First-principles data

reaction WO2Cl2* + Si* → WO2Cl* + SiCl* on Si-terminated tetragonal WSi2(112) precovered with 12.9 O per nm², supercell area of 1.24 nm² by optB88-vdW//rev-vdW-DF2 (remark: the same calculation in rev-vdW-DF2 missed its lab check on clean surfaces' barriers; the surface itself rearranges; the layer rearranges into a higher form than its reference, and a lower one may exist; an adsorbed state may be short-lived; the barrier may be far too high, as the path may not begin at the reactant's lowest pose; may include a further rebuilding of the surface; only an estimate, as no saddle converged) => reverse activation barrier from the separately adsorbed products 4.31 eV
reaction N2H4* → 2 NH2* on Ru(0001) precovered with 2.9 tmm per nm², 1.02 nm² cell, tmm: trimethylenemethane by RPBE//rev-vdW-DF2 => reverse activation barrier from the separately adsorbed products 1.99 eV, energy of the transition state less that on the clean surface, both relative to the gas 1.69 eV